Simulation summary

tungsten diphosphide (WP₂) (space group No. 12) by optB88-vdW => density of states within about 0.4 eV of the Fermi energy 0.335 states/eV per atom
Ta₂NbO₆ (space group No. 136), neutral vacant Ta site, 36 atoms per supercell by HSE06 => density of states within about 0.4 eV of the Fermi energy 0.177 states/eV per atom